First-principles data

Hf2Au (space group I4/mmm) by PBEsol + Boltzmann transport with electron-phonon scattering (remark: the same calculation in r2SCAN missed its lab check on Hall coefficients for a constant mean free path) => ordinary R_H at 295 K (H ∥ a, low-field limit, negative if electron-like) 13.0 ×10⁻¹⁰ m³/C, low-field ordinary R_H (295 K, H ∥ c) 2.81 ×10⁻¹⁰ m³/C, ordinary R_H at 295 K (low-field limit, directional average, negative if electron-like) 9.58 ×10⁻¹⁰ m³/C, μ_Hall (295 K, e-ph scattering only, from direction-averaged quantities) 35 cm²/(V s)
amorphous 1:3:2 indium-gallium-zinc oxide, O atom (bonded to 3 Ga and 1 Zn; to 3 Ga without the defect; 3.33 Å from the defect) at an O vacancy (charge +2; the missing O was bonded to 1 In, 1 Ga and 1 Zn; nearest metals Zn at 1.7 Å, Ga at 2.0 Å, In at 2.3 Å, Ga at 2.6 Å and Ga at 2.8 Å) by HSE06 on r²SCAN geometries (remark: such values missed their lab check; a learned potential made the glass; the sign means little, as η is near 1) => ¹⁷O quadrupole coupling C_Q (eQV_zz/h) 3.18 MHz
bixbyite In2O3 (space group Ia-3), F on O's site next to a vacancy of In, charge -1, spin 1/2, on the In site with 6 O at a mean 2.19 Å, about C1 symmetry, nucleus: O with 3 In at 2.17 to 2.28 Å, with the most spin by HSE06 hybrid DFT (remark: this charge is never the stable one) => p-projected spin magnetization within the atom's PAW sphere 0.718 electrons
Si(100) (2×1) reconstructed surface with every dimer atom capped by one H, reaction Si-H* + Ru(PhEt)(Et-chd) → Si-Ru(PhEt)(Et-chd·H)* (Ru(PhEt)(Et-chd) = (1-ethyl-1,4-cyclohexadiene)(ethylbenzene)ruthenium), 1.18 nm² slab cell, gas phase at 10 Pa by transition-state theory on rev-vdW-DF2//r²SCAN+rVV10 (remark: this method missed its lab check on sticking probabilities; a lower path may exist; crowded by its periodic images; with estimated vibrations) => log10(k/s⁻¹) from the adsorbed state at 250 °C -2.8
lone iridium atom on a free-standing one-layer 1H-WS₂ membrane with a top-side S vacancy dimer by RPBE on r²SCAN+rVV10 geometries (remark: the same calculation in r2SCAN+rVV10 missed its lab check; the highest hop lies on one face, not in the crossing) => transition-state energy for penetration relative to the free atom -1.16 eV, transition-state energy for passing through the sheet, relative to an adatom on the pristine sheet 0.90 eV
amorphous 1:1:4 indium-gallium-zinc oxide, Zn atom (bonded to 5 O; 2.88 Å from the defect) at interstitial H (charge -1; as H on metal; nearest metals Zn at 1.7 Å, Zn at 1.8 Å, Zn at 2.2 Å, Zn at 2.7 Å and Zn at 2.9 Å) by HSE06 on r²SCAN geometries (remark: such values missed their lab check; a learned potential made the glass; usually not the lowest form at this charge) => zinc-67 quadrupolar coupling C_Q -18.0 MHz
the gas-phase reaction Mo(NMe2)6 + H2O → Mo(NMe2)5(OH) + HNMe2 by transition-state theory on PBE0-D3(BJ) (remark: not checked against measurements; the barrier from the reactants' complex may be much higher) => lg(k′/s⁻¹) at 200 °C and 100 Pa coreactant partial pressure, pseudo-first-order -19.2, lg(k′/s⁻¹) at 300 °C and 100 Pa coreactant partial pressure, pseudo-first-order -15.5, lg(k′/s⁻¹) at 400 °C and 100 Pa coreactant partial pressure, pseudo-first-order -12.9
lanthanum and niobium co-doped tetragonal-phase HfO₂ (P42/nmc), at 3.12% and 3.12% of cation sites, respectively, σ = 0, single SQS configuration, Hf₃₀LaNbO₆₄ by HSE06 hybrid DFT (remark: not checked against measurements; the tetragonal cell is distorted, and is tetragonal only on average) => smallest pseudocubic lattice constant 5.085 angstrom, intermediate edge length of the pseudocubic cell 5.102 angstrom, longest cell edge in the pseudocubic setting 5.235 angstrom
e + IrBr(CO) → CO + IrBr+ + 2e (dissociative ionization, gas phase) by PBE0-D3(BJ)//ωB97X-D3(BJ) (remark: not checked against measurements) => thermodynamic threshold energy at 0 K 11.58 eV
alpha-quartz SiO2 (space group P3221), Cu on Si's site, charge -1, spin 1, about C2 symmetry, nucleus: Si with 4 O at 1.60 to 1.62 Å, 5.91 Å from the atom with the most spin, mean of 2 alike by HSE06 hybrid DFT (remark: the isotropic part lacks core polarization) => smallest-magnitude principal value of the ²⁹Si hyperfine tensor -0.49 MHz, median-magnitude eigenvalue of A(²⁹Si) -0.53 MHz, largest-magnitude principal value of the ²⁹Si hyperfine tensor -0.95 MHz
the reaction AlHF2* → AlF2* + H* on Al-terminated Al3Ta(110) by RPBE//rev-vdW-DF2 (remark: this method puts whole depositions too far uphill) => reaction energy for separately adsorbed reactants and products 0.65 eV
wurtzite AlN with In on 16.7% of the cation sites, (0001) film at +1% biaxial strain, one quasi-random Al40In8N48 cell, uniform polarization reversal through the layered hexagonal structure by r2SCAN meta-GGA (remark: the same calculation in r2SCAN+rVV10 missed its lab check; real films switch at far lower fields) => theoretical intrinsic coercivity from the steepest slope of the polarization-reversal path, forward 35.6 MV/cm, intrinsic coercive field from the maximum slope of the switching path, backward 35.5 MV/cm